Within PET-MAD, on structures that it relaxed and DFT didn't, a MoAlSi(11-21) slab in P3212 (remark: on (11−21), O nearest to Al, H to Si) is found to have an energy barrier for H2O(ads) dissociation from a machine learning force field (MLFF), with structures optimised by the same model of 0.51 eV and a MLIP transition-state energy for H2O dissociation on MLIP-relaxed structures of -0.50 eV.